Computed values

α-cristobalite SiO2(101) with 4.9 single silanols per nm², reaction O-InMe2* + H2O → O-InMe(OH)* + CH4 (co-reactant's ligand exchange; following O-H* + InMe3 → O-InMe2* + CH4; the grafted In is bonded to one O and one OH of the surface), 1.63 nm² cell; transition-state theory on ωB97M-V//r²SCAN+rVV10 (remark: r2SCAN+rVV10 missed its lab check on barriers); log10(rate/s⁻¹) per free site from the gas at 1 Torr, 100 °C: -5.1; log10(rate/s⁻¹) per free site from the gas at 1 Torr, 200 °C: -3.6; log10(rate/s⁻¹) per free site from the gas at 1 Torr, 300 °C: -2.6; log10(rate/s⁻¹) per free site from the gas at 1 Torr, 400 °C: -1.8; log10 k (s⁻¹) for barrier crossing from the adsorbed state, 100 °C: -2.5; log10 k (s⁻¹) for barrier crossing from the adsorbed state, 200 °C: 0.8
clean TiN(100), reaction Ru(tmm)(CO)3 → Ru(tmm)(CO)2* + CO* (Ru(tmm)(CO)3 = tricarbonyl(trimethylenemethane)ruthenium) at a full inhibitor layer of hexanethiol (bound by HexSH → C6H13S* + ½ H2; 5.6 per nm²), 1.78 nm² periodic slab model; optB88-vdW//r²SCAN+rVV10 (remark: not checked against measurements; from a constrained structure, not a true saddle; other bonds change too); saddle-point energy relative to the isolated reactants: 6.91 eV; transition-state destabilization by the inhibitor (positive if raised), inhibited minus uninhibited surface at their respective best sites: 7.48 eV